First-principles data

PBE+D3(BJ) run on B₂Br₈Mg in P3̄m1, pressure: 2 GPa finished: cell volume per atom = 24.7 A^3/atom
r2SCAN run on Al₆Ir₅Rh in P4/mmm finished: cell volume per atom = 13.4 A^3/atom